DFT results

crystal  space group  theory  ⟨dNN⟩ (Te site, 6-fold coordination) [Å]
BaSrPb2Te4  P2/m  r2SCAN  3.364
Sc4SiGeTe2  No. 10  r2SCAN  2.997
BiAcK2Te4  No. 10  HSE06  3.419
SnGe4Te5  No. 12  PBEsol  2.988
Pb5Se5Te  No. 12  r2SCAN  3.162
Mg4Te2I3Br  No. 8  r²SCAN+D3(BJ)  2.944